{"compound": "monoclinic Mg₂Nb₂O₇", "space_group": "C2/m", "system": "(010) slab, slab thickness = 4.4 Å", "method": "r²SCAN", "ionization potential (IP) [eV]": 6.83}
{"compound": "trigonal Cs₂PdTeO₆", "space_group": "P3̄m1", "system": "(112̄0) slab, slab thickness = 6.4 Å", "method": "HSE06", "ionization potential (IP) [eV]": 6.76}
{"compound": "hexagonal Y₃Rh₉Sn₃Si₂", "space_group": "P6̄2m", "system": "Sc substituting for Y, 1-in-6 replacement", "method": "HSE06", "substitution energy E_sub [eV]": 0.17}
{"compound": "rhombohedral UO₂F₂ (uranyl difluoride)", "space_group": "R3̄m", "system": "nanosheet, 4-layer slab", "method": "r2SCAN+D3(BJ)", "average nearest-neighbor distance ⟨dNN⟩ [Å]": 2.021, "thickness excluding van der Waals radii [Å]": 18.90, "average interlayer spacing [Å]": 5.135}